At the PBEsol ΔSCF on r2SCAN+rVV10 geometries level, a surface Mg atom (bonded to 5 O, and to Cl of the adsorbate; 0.3 Å above the adsorbate-free surface's top heavy atom) beside reacted SiMe3Cl (split into C3H9Si (on O) and Cl (on Mg)) on clean MgO(100) slab (at a coverage of 0.71/nm²) (remark: its lab check passed, but had no case like this; other products may be lower) shows a core-level Mg 2p3/2 binding-energy shift (relative to the substrate's own line) of 0.26 eV.